Q: What does r2SCAN give for an In atom (neighbours O at 2.04, 2.11, 2.16, 2.24 and 2.26 Å; H at 2.13 Å; nearest metal Zn at 3.04 Å; 2.13 Å from the defect) at an O vacancy holding two H (charge +1; as two H on metals; the missing O was bonded to 3 In and 1 Zn; nearest metals Zn at 1.7 Å, In at 2.3 Å, In at 2.3 Å, In at 2.5 Å and Zn at 3.0 Å) in InGaZnO4 with an amorphous structure (remark: a learned potential made the glass; the structure isn't a minimum in HSE06; this form is never the stable one in HSE06)?
A: The s contribution to the local spin moment in the PAW sphere is 0.001 electrons, the atomic p spin population (PAW sphere) is 0.007 electrons and the d spin density integrated over the atom's PAW sphere is 0.011 electrons.

Q: What does HSE06 on r2SCAN geometries give for an In atom (neighbours O at 2.00, 2.09, 2.19, 2.22 and 2.25 Å; nearest metal Zn at 3.02 Å; 3.99 Å from the defect) at interstitial H (charge 0; as H on metal; nearest metals Zn at 1.8 Å, Zn at 1.8 Å, Zn at 2.1 Å, Zn at 2.4 Å and Ga at 3.0 Å) in amorphous multicomponent oxide with In, Ga and Zn cations in a mole ratio of 1:3:6 (remark: a learned potential made the glass; the structure isn't a minimum in HSE06; this form is never the stable one in HSE06)?
A: The s contribution to the local spin moment in the PAW sphere is -0.002 electrons, the atomic p spin population (PAW sphere) is -0.001 electrons and the d spin density integrated over the atom's PAW sphere is 0.001 electrons.

Q: What does r2SCAN give for an O atom (neighbours Ga at 1.90 Å (which has 4 O), Ga at 1.91 Å (3 O), Zn at 2.05 Å (4 O), Zn at 2.30 Å (5 O); 2.41 Å from the defect) at an O vacancy (charge +1; the missing O was bonded to 2 Ga and 1 Zn; nearest metals Ga at 1.6 Å, Ga at 1.8 Å, Zn at 2.5 Å, Ga at 3.0 Å and Zn at 3.3 Å) in amorphous GaZnO_x (Ga/Zn = 1/1) (remark: a learned potential made the glass; this form is never the stable one in HSE06)?
A: The s contribution to the local spin moment in the PAW sphere is 0.008 electrons and the atomic p spin population (PAW sphere) is 0.049 electrons.

Task: estimate the HSE06 on r2SCAN geometries result for an In atom (neighbours O at 2.00, 2.10, 2.20, 2.22 and 2.30 Å; nearest metal In at 3.18 Å; 2.34 Å from the defect) at an O vacancy (charge +1; the missing O was bonded to 3 In and 1 Ga; nearest metals Ga at 1.9 Å, In at 2.3 Å, In at 2.5 Å, In at 2.8 Å and In at 3.5 Å) in amorphous multicomponent oxide with In, Ga and Zn cations in a mole ratio of 10:1:1 (remark: a learned potential made the glass; this form is never the stable one in HSE06).
Answer: s contribution to the local spin moment in the PAW sphere 0.007 electrons, atomic p spin population (PAW sphere) 0.015 electrons and d spin density integrated over the atom's PAW sphere 0.008 electrons

Task: estimate the LAK on r2SCAN geometries result for an In atom (neighbours O at 2.09, 2.10, 2.12, 2.21 and 2.31 Å; nearest metal Ga at 3.13 Å; 2.37 Å from the defect) at an O vacancy (charge +1; the missing O was bonded to 2 In and 2 Ga; nearest metals In at 2.0 Å, In at 2.4 Å, Ga at 2.4 Å, Ga at 2.7 Å and Zn at 3.1 Å) in amorphous multicomponent oxide with In, Ga and Zn cations in a mole ratio of 2:3:1 (remark: a learned potential made the glass; it may ionize in a larger cell; this form is never the stable one in HSE06).
Answer: s contribution to the local spin moment in the PAW sphere 0.012 electrons, atomic p spin population (PAW sphere) 0.008 electrons and d spin density integrated over the atom's PAW sphere 0.005 electrons

Task: estimate the HSE06 on r2SCAN geometries result for an O atom (neighbours Ga at 1.85 Å (which has 3 O), Ga at 1.85 Å (4 O), Zn at 1.94 Å (3 O); 2.44 Å from the defect) at an O vacancy (charge +1; the missing O was bonded to 3 Ga and 1 Zn; nearest metals Ga at 1.6 Å, Zn at 2.2 Å, Ga at 2.5 Å, Ga at 2.5 Å and Ga at 3.2 Å) in amorphous GaZnO_x (Ga/Zn = 5/1) (remark: a learned potential made the glass; this form is never the stable one in HSE06).
Answer: s contribution to the local spin moment in the PAW sphere 0.009 electrons and atomic p spin population (PAW sphere) 0.053 electrons

Q: What does r2SCAN give for an In atom (neighbours O at 2.04, 2.08, 2.15, 2.17 and 2.19 Å; nearest metal Ga at 2.99 Å; 4.38 Å from the defect) at an O vacancy holding one H (charge 0; as H on metal; the missing O was bonded to 2 In, 1 Ga and 1 Zn; nearest metals Zn at 1.9 Å, In at 1.9 Å, Zn at 2.7 Å, In at 2.7 Å and In at 3.5 Å) in amorphous multicomponent oxide with In, Ga and Zn cations in a mole ratio of 4:1:1 (remark: a learned potential made the glass; it may ionize in a larger cell; this form is never the stable one in HSE06)?
A: The s contribution to the local spin moment in the PAW sphere is 0.002 electrons, the atomic p spin population (PAW sphere) is 0.001 electrons and the d spin density integrated over the atom's PAW sphere is 0.000 electrons.

Q: What does r2SCAN give for an O atom (neighbours Ga at 1.86 Å (which has 4 O), Ga at 1.89 Å (3 O), Ga at 1.97 Å (4 O); 2.46 Å from the defect) at an O vacancy (charge +1; the missing O was bonded to 2 Ga and 2 Zn; nearest metals Ga at 1.8 Å, Ga at 2.0 Å, Zn at 2.5 Å, Zn at 2.5 Å and Zn at 2.8 Å) in amorphous Ga-Zn oxide (Ga:Zn = 2:1) (remark: a learned potential made the glass; this form is never the stable one in HSE06)?
A: The s contribution to the local spin moment in the PAW sphere is 0.018 electrons and the atomic p spin population (PAW sphere) is 0.052 electrons.

Task: estimate the HSE06 on r2SCAN geometries result for an In atom (neighbours O at 2.06, 2.08, 2.12, 2.14 and 2.32 Å; nearest metal In at 3.24 Å; 4.77 Å from the defect) at an O vacancy (charge +1; the missing O was bonded to 2 Ga and 1 Zn; nearest metals Ga at 1.7 Å, Ga at 1.7 Å, Zn at 2.6 Å, Ga at 3.3 Å and Zn at 3.5 Å) in amorphous multicomponent oxide with In, Ga and Zn cations in a mole ratio of 1:3:2 (remark: a learned potential made the glass; this form is never the stable one in HSE06).
Answer: s contribution to the local spin moment in the PAW sphere 0.003 electrons, atomic p spin population (PAW sphere) 0.002 electrons and d spin density integrated over the atom's PAW sphere 0.001 electrons

Task: estimate the r2SCAN result for an O atom (neighbours Zn at 1.87 Å (which has 3 O), Zn at 1.97 Å (4 O), In at 2.05 Å (6 O); 4.19 Å from the defect) at an O vacancy holding one H (charge 0; as H on metal; the missing O was bonded to 1 Ga and 2 Zn; nearest metals Ga at 1.8 Å, Zn at 2.1 Å, Zn at 2.7 Å, Zn at 2.8 Å and Zn at 3.7 Å) in amorphous multicomponent oxide with In, Ga and Zn cations in a mole ratio of 1:1:2 (remark: a learned potential made the glass; it may ionize in a larger cell; this form is never the stable one in HSE06).
Answer: s contribution to the local spin moment in the PAW sphere 0.006 electrons and atomic p spin population (PAW sphere) 0.056 electrons